Computed values

Nb-Rh-Co compound Nb2RhCo2 [No. 127] by rev-vdW-DF2 (remark: doubtful: it includes the strain energy of another functional's geometry) → E_f -0.27 eV atom⁻¹
Nb-V-Mo compound NbVMo3 [No. 63] by PET-OMAD-S (machine-learned potential) → E_f -0.09 eV atom⁻¹
Ag2Ta2Se5S [Cm] by PET-OMAD-S (machine-learned potential) → E_f -0.56 eV atom⁻¹
scandium indium nitride Sc2In3N5 [No. 160] by optPBE-vdW (remark: doubtful: it includes the strain energy of another functional's geometry) → E_f -0.68 eV atom⁻¹
VMoRu [P4/nmm] by rev-vdW-DF2 (remark: doubtful: it includes the strain energy of another functional's geometry) → E_f -0.10 eV atom⁻¹
Ba-Pd-Ag compound BaPdAg2 [No. 166] by HSE06 (remark: doubtful: it includes the strain energy of another functional's geometry) → E_f -0.30 eV atom⁻¹
Sr2TeBr2 [No. 166] by SevenNet-l3i5+D3(BJ) (machine-learned potential) → E_f -2.10 eV atom⁻¹
La3Sc3As2S [No. 8] by r²SCAN+rVV10 → E_f -1.25 eV atom⁻¹